Calculated properties

orthorhombic MoScB4 (Pbam)
functional: HSE06
computed electronic band gap: 0.5 eV